alpha-BaZn2As2, elements: metals by r2SCAN (remark: another defect is cheaper) -> energy cost of the most favourable interchange of two atoms of different species 3.20 eV
VF5 (vanadium pentafluoride) (P1, No. 1) by r2SCAN+rVV10 -> mass density 2.19 g/cm3, E_compound − E_competing phases 24 meV/atom, atomization energy per atom 4.49 eV atom⁻¹
NaSr7Ge8O24 (Pm-3m, No. 221), neutral vacancy on the O sublattice by r2SCAN -> change in total cell magnetization due to one vacancy 0.00 μ_B
Rb2MgS3 (P-1, No. 2) by r2SCAN+rVV10 -> formation energy per atom -1.28 eV atom⁻¹